compound	symmetry	method	remark	result
LiCuS	P-6m2, No. 187	r²SCAN	-	volume 15.5 Å³ per atom
iodyl fluoride	Cc, No. 9	HSE06+D3(BJ)	doubtful: it relaxed to a cell whose proportions differ from the given one's by over 8%	calculated lowest direct bandgap 4.482 eV